Within revTPSS, HfK$_{2}$MoO$_{6}$ (P4/mmm) (remark: doubtful: it includes the strain energy of another functional's geometry) is found to have a formation energy of -2.4 eV/atom.
Co$_{2}$PtSi$_{6}$ (P-3m1) was studied in PBE, where its density of states within about 0.2 eV of the Fermi level equals 0.249 states/eV per atom.
Si$_{2}$TiZr (Pmn2$_{1}$) ((001)-plane biaxial strain: +1.2%) was studied in PET-OMat-S (machine-learned potential), where its energy relative to the unstrained cell equals 4.195 meV/atom and its mean in-plane stress, positive in tension equals 3.360 GPa.
NiPdSn$_{2}$ (Pmn2$_{1}$) was studied in PET-OMat-S (machine-learned potential), where its shear modulus (Hill average) equals 29.93 GPa and its Young's modulus (Hill average) equals 81.52 GPa.
Within PBE, B$_{5}$Fe$_{3}$Os$_{9}$ (Amm2) is found to have a formation energy of 0.0 eV/atom.
Within PBE, WMoGe2Si2 (Cmmm) (+1.5% shear strain between [100] and [010]) is found to have a computed band gap of 0.0 eV.
Within PBEsol, a freestanding sheet of SSeZr (remark: doubtful) is found to have an ionization potential of 5.8 eV.
Within PBEsol, C$_{3}$N$_{3}$Ru$_{2}$Ta$_{4}$ (P-62m) is found to have a volume of 11 Å³/atom.
Measurements on unstrained PbTiO3 (P4mm) find a Young's modulus of 81 GPa (298 K). Measurements on unstrained PbTiO3 (cubic paraelectric, Pm-3m) find a C11 of 234 GPa (783 K) and a C44 of 62 GPa (783 K). Measurements on unstrained PbTiO3 (perovskite, P4mm) find a Poisson's ratio of 0.2 (ceramic, approximate). lead titanium oxide (Pm-3m) (constrained to the PbZrO$_{3}$ lattice) was studied in PET-OMAD-S (machine-learned potential), where its shear modulus (Hill average) equals 53.95 GPa, its Young's modulus (Hill average) equals 133.9 GPa, its elastic constant C11 equals 134.0 GPa, its elastic constant C12 equals 62.39 GPa, its elastic constant C44 equals 71.02 GPa and its Poisson's ratio (Hill average) equals 0.241.
Within PBE, Ge$_{5}$N$_{8}$Si (Pm) (+1.5% strain applied along the [010] axis) is found to have a volume of 12 Å³/atom.
Within PBE, NbO$_{8}$Ti$_{2}$Zr (C222) (remark: doubtful) is found to have a density of states within about 0.4 eV of the Fermi level of 0.351 states/eV per atom and a spin polarisation near the Fermi level of 40.15 %.
Within WC, Ge$_{2}$N$_{2}$O (Cc) (-0.5% strain applied along the [010] axis) is found to have an electron effective mass of 0.33 m_e.